{"compound": "In10GaSn4", "space_group": "I4/m", "method": "r2SCAN", "⟨q_Bader⟩(In) [e]": 0.18, "⟨q_Bader⟩(Ga) [e]": -0.35, "⟨q_Bader⟩(Sn) [e]": -0.36}
{"compound": "Co₉MgLa₂", "space_group": "R3m, rhombohedral", "method": "r2SCAN", "⟨q_Bader⟩(La) [e]": 1.25, "⟨q_Bader⟩(Mg) [e]": 1.52, "⟨q_Bader⟩(Co) [e]": -0.45}
{"compound": "grossite monocalcium dialuminate", "method": "r2SCAN", "⟨q_Bader⟩(Ca) [e]": 1.61, "⟨q_Bader⟩(Al) [e]": 2.57, "⟨q_Bader⟩(O) [e]": -1.70}
{"compound": "NiCu2Zn5", "space_group": "I4/mmm", "method": "r2SCAN", "⟨q_Bader⟩(Ni) [e]": -0.31, "⟨q_Bader⟩(Cu) [e]": -0.15, "⟨q_Bader⟩(Zn) [e]": 0.12}
{"compound": "FeRh2Zn", "space_group": "P4/mmm", "method": "r2SCAN", "⟨q_Bader⟩(Fe) [e]": 0.74, "⟨q_Bader⟩(Rh) [e]": -0.58, "⟨q_Bader⟩(Zn) [e]": 0.42}
{"compound": "FeLa₃C₄", "space_group": "C2/m, monoclinic", "method": "r2SCAN", "⟨q_Bader⟩(La) [e]": 1.45, "⟨q_Bader⟩(Fe) [e]": -0.12, "⟨q_Bader⟩(C) [e]": -1.06}
{"compound": "Cr₂Na₂AsS₆", "space_group": "C2/m, monoclinic", "method": "r2SCAN", "⟨q_Bader⟩(Na) [e]": 0.86, "⟨q_Bader⟩(Cr) [e]": 1.42, "⟨q_Bader⟩(As) [e]": 1.05, "⟨q_Bader⟩(S) [e]": -0.94}
{"compound": "Cr₂MnNa₂O₆", "space_group": "C2/m, monoclinic", "method": "r²SCAN+U", "⟨q_Bader⟩(Na) [e]": 0.88, "⟨q_Bader⟩(Mn) [e]": 1.97, "⟨q_Bader⟩(Cr) [e]": 1.83, "⟨q_Bader⟩(O) [e]": -1.23}
{"compound": "NiP₄", "space_group": "P2₁/c, monoclinic", "method": "r2SCAN", "⟨q_Bader⟩(Ni) [e]": 0.27, "⟨q_Bader⟩(P) [e]": -0.07}
{"compound": "UH₁₂C₈O₆", "space_group": "P1̄, triclinic", "method": "r²SCAN+rVV10", "⟨q_Bader⟩(U) [e]": 3.09, "⟨q_Bader⟩(H) [e]": 0.02, "⟨q_Bader⟩(C) [e]": 0.43, "⟨q_Bader⟩(O) [e]": -1.13}
{"compound": "K₄GeBr₆", "space_group": "P4/mnc, tetragonal", "method": "r²SCAN+rVV10", "⟨q_Bader⟩(K) [e]": 0.85, "⟨q_Bader⟩(Ge) [e]": 0.95, "⟨q_Bader⟩(Br) [e]": -0.72}
{"compound": "SnRhBa", "space_group": "C2/m, monoclinic", "method": "r2SCAN", "⟨q_Bader⟩(Ba) [e]": 1.22, "⟨q_Bader⟩(Rh) [e]": -0.93, "⟨q_Bader⟩(Sn) [e]": -0.29}